Q: What does r2SCAN meta-GGA give for As2Ca2Mn [#72]?
A: The Vzz(Ca) is -1.10 ×10²¹ V/m², the asymmetry parameter of the electric field gradient at Ca is 0.77, the absolute value of eQV_zz/h at the calcium nucleus is 1.08 MHz, the highest zero-field quadrupole resonance frequency of the Ca nuclei is 0.217 MHz, the Vzz(Mn) is 1.50 ×10²¹ V/m² and the asymmetry parameter of the electric field gradient at Mn is 0.60.

Q: What does r2SCAN meta-GGA give for As4Ba2Pd3Sc [#115]?
A: The Vzz(Ba) is 1.41 ×10²¹ V/m², the asymmetry parameter of the electric field gradient at Ba is 0.87, the absolute value of eQV_zz/h at the barium nucleus is 8.05 MHz, the highest zero-field quadrupole resonance frequency of the Ba nuclei is 4.50 MHz, the Vzz(Sc) is 2.10 ×10²¹ V/m² and the asymmetry parameter of the electric field gradient at Sc is 0.00.